First-principles data

When the reaction Mg(C5H5)2(g) → MgC5H5* + C5H5* (dissociative adsorption; MgC5H5 goes to the Ga atom and C5H5 to the As atom) at two top atoms that face each other across a trough (bare Ga and bare As) on unpassivated clean GaAs(110) surface (A = 1.35 nm² per surface cell) is calculated with HSE06-D3(BJ)//r²SCAN+rVV10 (remark: r2SCAN+rVV10 missed its lab check on barriers; a lower path may exist), the Ea (relative to an intermediate) is 2.54 eV, the ETS − E(separated reactants) is 1.23 eV, the reverse activation energy is 0.70 eV and the energetic span of the reaction path (largest rise from any state to a later one) is 2.54 eV. We ran rev-vdW-DF2//r²SCAN+rVV10 on the reaction O-H* + SiMe2(OMe)2 → O-SiMe2(OMe)* + MeOH (first ligand exchange) on OH-terminated α-cristobalite SiO2(101) with 4.9 OH nm⁻² as single silanols (in-plane supercell area of 1.63 nm²) (remark: r2SCAN+rVV10 missed its lab check on barriers; a higher saddle may lie on the way) and found that its activation energy Ea measured from the adsorbed state is 1.11 eV, its barrier height measured from the separated reactants is 0.19 eV and its Ea,rev (from adsorbed products) is 1.27 eV.